{"formula": "monoclinic HfO2", "sg": "P21/c", "case": "Sr on Hf's site next to a vacancy of O, charge -1, spin 1/2, on the O site with 3 Hf at a mean 2.08 Å, about C1 symmetry, nucleus: Hf with 6 O at 1.98 to 2.24 Å, 3.56 Å from the atom with the most spin", "xc": "DD-PBE0 on HSE06 geometries", "spin-up minus spin-down electron count in the atom's Voronoi cell [electrons]": 0.219}
{"formula": "C", "sg": "Fd-3m", "case": "boron–silicon complex (BC–SiC), charge 0, spin 1/2, about C3v symmetry, nucleus: C with 4 C at 1.53 to 1.55 Å, 4.2 Å from the atom with the most spin, mean of 3 alike", "xc": "r2SCAN on HSE06 geometries", "spin-up minus spin-down electron count in the atom's Voronoi cell [electrons]": 0.015}
{"formula": "alpha-quartz SiO2", "sg": "P3221", "case": "gallium–gallium complex (GaSi–GaSi), charge -1, spin 1/2, about C1 symmetry, nucleus: Si with 4 O at 1.59 to 1.62 Å, 3.4 Å from the atom with the most spin", "xc": "r2SCAN on HSE06 geometries", "spin-up minus spin-down electron count in the atom's Voronoi cell [electrons]": 0.000}
{"formula": "3C-SiC", "sg": "F-43m", "case": "phosphorus–vacancy complex (PSi–VSi), 3C polytype, charge 0, spin 3/2, about Cs symmetry, nucleus: C with 3 Si at 1.84 Å, with the most spin", "xc": "r2SCAN on HSE06 geometries", "spin-up minus spin-down electron count in the atom's Voronoi cell [electrons]": 0.680}
{"formula": "GaN", "case": "arsenic–hydrogen complex (As_N–H_i), charge 0, spin 1/2, about Cs symmetry, nucleus: As with 4 Ga at 2.27 to 2.30 Å, part of the defect, 3.21 Å from the atom with the most spin", "xc": "HSE06", "remark": "this charge is never the stable one", "spin-up minus spin-down electron count in the atom's Voronoi cell [electrons]": 0.007, "l = 1 component of the spin population in the atom's PAW sphere [electrons]": -0.002, "integrated d spin density inside the atomic PAW sphere [electrons]": 0.003}
{"formula": "monoclinic ZrO2", "sg": "P21/c", "case": "vanadium substituting for zirconium, charge -2, spin 3/2, about C1 symmetry, nucleus: Zr with 7 O at 2.03 to 2.28 Å, 3.14 Å from the atom with the most spin", "xc": "HSE06", "spin-up minus spin-down electron count in the atom's Voronoi cell [electrons]": 0.005, "site-projected net spin of s character (PAW sphere) [electrons]": 0.001, "integrated d spin density inside the atomic PAW sphere [electrons]": 0.003}
{"formula": "GaAs", "case": "boron–hydrogen complex (B_Ga–H_i), charge 0, spin 1/2, about C3v symmetry, nucleus: Ga with 4 As at 2.45 to 2.46 Å, 10.49 Å from the atom with the most spin, mean of 3 alike", "xc": "r2SCAN on HSE06 geometries", "spin-up minus spin-down electron count in the atom's Voronoi cell [electrons]": 0.002}
{"formula": "diamond cubic Si", "sg": "Fd-3m", "case": "interstitial Ti, charge 0, spin 1, about C3v symmetry, nucleus: Si with 4 Si at 2.33 to 2.36 Å, 4.8 Å from the atom with the most spin, mean of 3 alike", "xc": "DD-PBE0 on HSE06 geometries", "remark": "the ground state is unsure", "spin-up minus spin-down electron count in the atom's Voronoi cell [electrons]": 0.010}
{"formula": "β-Si3N4", "sg": "P63/m", "case": "hafnium–silicon complex (HfSi–SiN), charge -2, spin 1/2, on the N site with 3 Si at a mean 1.74 Å, about C1 symmetry, nucleus: Si with 4 N at 1.70 to 1.75 Å, 5.11 Å from the atom with the most spin", "xc": "HSE06", "spin-up minus spin-down electron count in the atom's Voronoi cell [electrons]": 0.010, "site-projected net spin of s character (PAW sphere) [electrons]": 0.001, "l = 1 component of the spin population in the atom's PAW sphere [electrons]": 0.002, "integrated d spin density inside the atomic PAW sphere [electrons]": 0.003}
{"formula": "AlN", "case": "tantalum substituting for aluminum (TaAl), charge +1, spin 1/2, about Cs symmetry, nucleus: Al with 4 N at 1.86 to 1.90 Å, 3.2 Å from the atom with the most spin, mean of 2 alike", "xc": "DD-PBE0 on HSE06 geometries", "spin-up minus spin-down electron count in the atom's Voronoi cell [electrons]": 0.008}
{"formula": "GaP", "case": "zinc–vacancy complex (ZnGa–VP), charge +1, spin 1/2, about C3v symmetry, nucleus: P with 4 Ga at 2.36 Å, 5.79 Å from the atom with the most spin, mean of 6 alike", "xc": "DD-PBE0 on HSE06 geometries", "remark": "this charge is never the stable one", "spin-up minus spin-down electron count in the atom's Voronoi cell [electrons]": 0.005}
{"formula": "MgO", "case": "aluminum–boron complex (AlMg–BMg), charge +1, spin 1/2, about Cs symmetry, nucleus: Al with 6 O at 1.91 to 2.07 Å, part of the defect, 3.5 Å from the atom with the most spin", "xc": "HSE06", "spin-up minus spin-down electron count in the atom's Voronoi cell [electrons]": -0.001}
{"formula": "HfZrO4", "sg": "Pc", "case": "lanthanum–tantalum complex (LaHf–TaHf), polar orthorhombic phase, Hf and Zr in alternate (001) planes, charge +1, spin 1/2, about C1 symmetry, nucleus: La with 8 O at 2.29 to 2.96 Å, part of the defect, 2.32 Å from the atom with the most spin", "xc": "r2SCAN on HSE06 geometries", "remark": "a lower, rearranged state exists", "spin-up minus spin-down electron count in the atom's Voronoi cell [electrons]": 0.032}
{"formula": "Ge", "case": "carbon–nitrogen complex (CGe–NGe), at the measured lattice, charge -2, spin 1/2, about C1 symmetry, nucleus: Ge with 4 Ge at 2.45 to 2.53 Å, 2.53 Å from the atom with the most spin", "xc": "PBEsol on HSE06 geometries", "remark": "probably depends on the cell's size", "spin-up minus spin-down electron count in the atom's Voronoi cell [electrons]": 0.053}
{"formula": "InP", "case": "carbon–cadmium complex (CP–CdIn), charge -1, spin 1/2, about C3v symmetry, nucleus: In with 4 P at 2.55 to 2.56 Å, 4.68 Å from the atom with the most spin, mean of 3 alike", "xc": "DD-PBE0 on HSE06 geometries", "spin-up minus spin-down electron count in the atom's Voronoi cell [electrons]": -0.001}
{"formula": "β-Ga2O3", "sg": "C2/m", "case": "iron–lithium complex (FeGa–LiGa), charge -2, spin 5/2, on the Ga site with 6 O at a mean 2.00 Å and the Ga site with 6 O at a mean 2.00 Å, about C1 symmetry, nucleus: Fe with 6 O at 1.86 to 2.24 Å, part of the defect and with the most spin", "xc": "DD-PBE0 on HSE06 geometries", "spin-up minus spin-down electron count in the atom's Voronoi cell [electrons]": 4.290}